MgB2SiO6 in R-3 by TASK -> CBM effective mass 1.29 m0
RhNaS₂ in P3̄m1, no. 164 by DFT (r2SCAN) -> CBM effective mass 0.40 m0